The N_O-Vac_O associate in Ga1 In1 O4 Zn1 (space group P2/m, no. 10) (cation-ordered, O sites with 2 Ga + 2 Zn (mean 2.03 Å) and 3 In + 1 Zn (mean 2.12 Å) neighbours, moment 1 μB in charge state +2 and 0 μB in charge state +1, metastable configuration at charge +1) was studied in HSE06 + one-dimensional multiphonon theory (remark: the pair isn't bound at some charges; such values missed their lab check badly, and real capture can be far faster), where its direct multiphonon capture cross-section at 150 K (hole capture at charge +1) equals 1.1e-20 cm², its direct multiphonon capture cross-section at 450 K (hole capture at charge +1) equals 6.3e-19 cm², its direct multiphonon capture coefficient at 300 K (hole capture at charge +1) equals 1.4e-12 cm³/s and its activation energy of the capture cross-section near 300 K (hole capture at charge +1) equals 0.09 eV.